formula & case & method & remark & result \\
\hline
OH-terminated amorphous HfO2 (6.7 OH nm⁻²) & C atom (in C5HF6O2; bonded to H and 2 C) of reacted hexafluoroacetylacetone (enol) (split into C5HF6O2 (on Hf) and H (on O)), coverage 0.84 × 10¹⁴ cm⁻² & r2SCAN+rVV10 & one small patch, and a learned potential made the glass; other products may be lower & length of the C–H bond 1.08 Å; minimum C–C bond length 1.38 Å; longest C-C bond distance 1.41 Å; Δz above the uppermost heavy atom of the adsorbate-free surface 0.1 Å \\
gaseous (diisopropylamino)silane (SiH3(NiPr2)) & C atom (bonded to H, N and 2 C; one of 2 alike), free molecule & r2SCAN+rVV10 & - & length of the C–H bond 1.09 Å; length of the C–N bond 1.47 Å; length of the C–C bond 1.53 Å \\
bare NiSi(010), in the setting Pnma, whose b is the shortest axis & C atom (bonded to 2 H, N and C; one of 2 alike) of intact adsorbed HNEt2, coverage 0.89 per nm² & r2SCAN+rVV10 & the thin slab distorts; the surface is metastable, as it has a lower form & length of the C–H bond 1.09 Å; length of the C–N bond 1.50 Å; length of the C–C bond 1.51 Å; Δz above the uppermost heavy atom of the adsorbate-free surface 2.5 Å \\
β-Si3N4(0001) with 6.0 NH2 and 6.0 NH per nm² & C atom (in C3H7Cl2Si; bonded to 2 H, C and Si) of the adsorbed product of the step N-H* + Si(nPr)Cl3 → N-Si(nPr)Cl2* + HCl, coverage 0.67 per nm² & r2SCAN+rVV10 & the product may have lower forms & length of the C–H bond 1.10 Å; length of the C–C bond 1.53 Å; length of the C–Si bond 1.85 Å; Δz above the uppermost heavy atom of the adsorbate-free surface 2.5 Å \\
Ru(0001)-(2×2) with 0.25 ML of O in hcp sites & C atom (bonded to H, N and C; one of 2 alike) of intact adsorbed pyridine, coverage 0.99 × 10¹⁴ cm⁻² & r2SCAN+rVV10 & - & length of the C–H bond 1.08 Å; length of the C–N bond 1.35 Å; length of the C–C bond 1.38 Å; Δz above the uppermost heavy atom of the adsorbate-free surface 1.8 Å \\
bare RuAl (110) substrate & C atom (bonded to 2 H, C and Ga) of intact adsorbed GaEt3, coverage 1.00 × 10¹⁴ cm⁻² & r2SCAN+rVV10 & partly dissociated, with a bond stretched by over 18%; at best metastable, as a reacted form is lower & length of the C–H bond 1.10 Å; length of the C–C bond 1.52 Å; length of the C–Ga bond 2.00 Å; Δz above the uppermost heavy atom of the adsorbate-free surface 3.4 Å \\
amorphous SiO2 with 4.1 OH per nm² & C atom (in C3H7Cl2Si; bonded to 2 H and 2 C) of the adsorbed product of the step O-H* + Si(nPr)Cl3 → O-Si(nPr)Cl2* + HCl, coverage 0.69 per nm² & r2SCAN+rVV10 & one small patch, and a learned potential made the glass; the surface is metastable, as it has a lower form; the product may have lower forms & length of the C–H bond 1.09 Å; minimum C–C bond length 1.52 Å; longest C-C bond distance 1.54 Å; Δz above the uppermost heavy atom of the adsorbate-free surface 1.6 Å \\
bare CoSi2(111), ending in a Si-Co-Si trilayer & C atom (bonded to H, 2 C and Pt; one of 3 alike) of intact adsorbed Pt(MeCp)Me3, coverage 0.91 per nm² & r2SCAN+rVV10 & - & length of the C–H bond 1.08 Å; minimum C–C bond length 1.40 Å; longest C-C bond distance 1.47 Å; length of the C–Pt bond 2.32 Å; Δz above the uppermost heavy atom of the adsorbate-free surface 2.6 Å \\
monoclinic ZrO2(-111) hydroxylated to 4.5 bridged OH groups/nm² & C atom (in C3H5O2; bonded to 3 H and C) of reacted EtCOOH (split into C3H5O2 (on Zr) and H (on O)), coverage 0.75 × 10¹⁴ cm⁻² & r2SCAN+rVV10 & other products may be lower & length of the C–H bond 1.09 Å; length of the C–C bond 1.52 Å; Δz above the uppermost heavy atom of the adsorbate-free surface 2.2 Å \\
bare α-Al2O3(0001) & C atom (in C6H16NSi; bonded to H, 2 C and N; one of 2 alike) of reacted SiH3(NiPr2) (split into C6H16NSi (on Al and O) and H (on Al)), coverage 0.73 per nm² & r2SCAN+rVV10 & other products may be lower & length of the C–H bond 1.09 Å; length of the C–C bond 1.52 Å; length of the C–N bond 1.53 Å; Δz above the uppermost heavy atom of the adsorbate-free surface 2.8 Å \\
bare NiAl (110) substrate & C atom (bonded to 3 H and O) of intact adsorbed MeOH, coverage 1.08 × 10¹⁴ cm⁻² & r2SCAN+rVV10 & - & length of the C–H bond 1.09 Å; length of the C–O bond 1.45 Å; Δz above the uppermost heavy atom of the adsorbate-free surface 3.1 Å \\
(110) surface of molybdenum with a 2×1 superstructure of oxygen in threefold hollows at half-monolayer coverage & C atom (bonded to 3 H and C; 3.8 Å above the adsorbate-free surface's top heavy atom) of intact adsorbed acetylacetone (enol), coverage 0.89 × 10¹⁴ cm⁻² & r2SCAN+rVV10 & at best metastable, as a reacted form is lower & length of the C–H bond 1.09 Å; length of the C–C bond 1.49 Å \\
gaseous ethylbenzene (PhEt) & C atom (bonded to 3 H and C), free molecule & r2SCAN+rVV10 & - & length of the C–H bond 1.09 Å; length of the C–C bond 1.53 Å \\
OH-terminated amorphous InGaZnO4 (6.9 OH nm⁻²) & C atom (in C6H17N2OZr; bonded to 3 H and C; one of 2 alike) of the adsorbed product of the step O-Zr(NEtMe)3* + H2O → O-Zr(NEtMe)2(OH)* + HNEtMe (earlier: Zr(NEtMe)4 binds at O-H and loses NEtMe as HNEtMe), coverage 0.86 × 10¹⁴ cm⁻² & r2SCAN+rVV10 & one small patch, and a learned potential made the glass; the surface is metastable, as it has a lower form; the product may have lower forms & length of the C–H bond 1.09 Å; length of the C–C bond 1.52 Å; Δz above the uppermost heavy atom of the adsorbate-free surface 2.0 Å \\
clean (110) surface of tungsten & C atom (in C6H13S; bonded to 3 H and C) of reacted HexSH (split into C6H13S (on W) and H (on W)), coverage 0.88 × 10¹⁴ cm⁻² & r2SCAN+rVV10 & other products may be lower & length of the C–H bond 1.09 Å; length of the C–C bond 1.52 Å; Δz above the uppermost heavy atom of the adsorbate-free surface 3.8 Å \\
gaseous (tert-butylimido)tris(ethylmethylamido)tantalum (Ta(NtBu)(NEtMe)3) & C atom (bonded to 3 H and C; C-C 1.53 Å; one of 3 alike), isolated molecule & r2SCAN+rVV10 & - & length of the C–H bond 1.09 Å \\
Si0.5Ge0.5(100)-(2×1) with the dangling bond of every dimer atom saturated by one H & C atom (in C2H5Zn; bonded to 2 H, C and Zn) of reacted ZnEt2 (split into C2H5Zn (on Ge) and C2H5 (on Si)), coverage 0.82 × 10¹⁴ cm⁻² & r2SCAN+rVV10 & one random arrangement of the alloy; other products may be lower & length of the C–H bond 1.10 Å; length of the C–C bond 1.53 Å; length of the C–Zn bond 1.94 Å; Δz above the uppermost heavy atom of the adsorbate-free surface 4.2 Å \\
gaseous ethanol (EtOH) & C atom (bonded to 2 H, O and C), free molecule & r2SCAN+rVV10 & - & length of the C–H bond 1.10 Å; length of the C–O bond 1.43 Å; length of the C–C bond 1.51 Å \\
clean (110) surface of tantalum & C atom (in C8H10O2Ru; bonded to 2 H, C and Ru; one of 2 alike) of the adsorbed product of the step Ru(dmbd)(CO)3 → Ru(dmbd)(CO)2* + CO* (dmbd = 2,3-dimethylbutadiene), coverage 0.81 × 10¹⁴ cm⁻² & r2SCAN+rVV10 & the product may have lower forms & length of the C–H bond 1.08 Å; length of the C–C bond 1.42 Å; length of the C–Ru bond 2.26 Å; Δz above the uppermost heavy atom of the adsorbate-free surface 3.5 Å \\
(111) surface of iridium with 25% of its fcc hollows occupied by oxygen in a 2×2 superstructure & C atom (bonded to 3 H and Si; C-Si 1.86 Å; one of 3 alike) of intact adsorbed SiMe4, coverage 0.98 × 10¹⁴ cm⁻² & r2SCAN+rVV10 & - & length of the C–H bond 1.09 Å; Δz above the uppermost heavy atom of the adsorbate-free surface 2.9 Å \\
H-terminated Si(100)-(2×1) (one H per dimer atom) & C atom (in C5H9O2; bonded to H, O and 2 C) of reacted acetylacetone (enol) (turned into C5H9O2 (with H from the slab, on Si)), coverage 0.85 × 10¹⁴ cm⁻² & r2SCAN+rVV10 & other products may be lower & length of the C–H bond 1.10 Å; length of the C–O bond 1.46 Å; minimum C–C bond length 1.50 Å; longest C-C bond distance 1.52 Å; Δz above the uppermost heavy atom of the adsorbate-free surface 1.8 Å \\
clean (111) surface of copper & C atom (bonded to H, C and N; one of 2 alike) of intact adsorbed 1,3-dimethylimidazol-2-ylidene, coverage 1.14 × 10¹⁴ cm⁻² & r2SCAN+rVV10 & - & length of the C–H bond 1.08 Å; length of the C–C bond 1.35 Å; length of the C–N bond 1.37 Å; Δz above the uppermost heavy atom of the adsorbate-free surface 4.5 Å \\
bare MgO (100) substrate & C atom (bonded to 2 H, C and Zn; one of 2 alike) of intact adsorbed ZnEt2, coverage 0.71 × 10¹⁴ cm⁻² & r2SCAN+rVV10 & - & length of the C–H bond 1.10 Å; length of the C–C bond 1.54 Å; length of the C–Zn bond 1.98 Å; Δz above the uppermost heavy atom of the adsorbate-free surface 2.8 Å \\
gaseous 2,2,6,6-tetramethyl-3,5-heptanedione (enol) (Hthd) & C atom (bonded to 3 H and C; C-C 1.53 Å), free molecule & r2SCAN+rVV10 & - & length of the C–H bond 1.09 Å \\
gaseous (tert-butylimido)tris(diethylamido)niobium (Nb(NtBu)(NEt2)3) & C atom (bonded to 3 H and C; the lower in binding energy of 2 such; one of 3 alike), free molecule & r2SCAN+rVV10 & - & length of the C–H bond 1.09 Å; length of the C–C bond 1.53 Å \\